First-principles data

HfO<sub>2</sub>:Dy (18.8 cat%) in the monoclinic P21/c phase with compensating V_O on 4.69% of sites, zero pressure, one Hf<sub>26</sub>Dy<sub>6</sub>O<sub>61</sub> SQS / HSE06 on r2SCAN+rVV10 geometries (remark: not checked against measurements; the polar phase is strongly distorted; 4f levels left out) / HOMO energy relative to the polar Pca2_1 phase, anion-aligned -0.05 eV / conduction band edge relative to that of the polar Pca21 phase, with levels aligned at the anions -0.16 eV
La/Nb co-doped tetragonal HfO<sub>2</sub> (P42/nmc) with 12.5% La and 12.5% Nb on the cation sites, zero pressure, one Hf<sub>24</sub>La<sub>4</sub>Nb<sub>4</sub>O<sub>64</sub> SQS / HSE06 on r2SCAN+rVV10 geometries (remark: not checked against measurements) / HOMO energy relative to the polar Pca2_1 phase, anion-aligned -0.06 eV / conduction band edge relative to that of the polar Pca21 phase, with levels aligned at the anions 0.12 eV
antipolar o-HfO<sub>2</sub> (Pbca) with 12.5% In cation substitution compensated by 3.12% vacancies on the O sublattice, zero pressure, one Hf<sub>28</sub>In<sub>4</sub>O<sub>62</sub> SQS / HSE06 on r2SCAN+rVV10 geometries (remark: not checked against measurements) / HOMO energy relative to the polar Pca2_1 phase, anion-aligned -0.07 eV / conduction band edge relative to that of the polar Pca21 phase, with levels aligned at the anions 0.07 eV
monoclinic (P21/c) ZrO2 with Ta on 12.5% of the cation sites and compensating vacancies on 3.12% of the cation sites, stress-free, one quasi-random Zr27Ta4O64 cell / HSE06 on r2SCAN+rVV10 geometries (remark: not checked against measurements) / HOMO energy relative to the polar Pca2_1 phase, anion-aligned -0.12 eV / conduction band edge relative to that of the polar Pca21 phase, with levels aligned at the anions -0.03 eV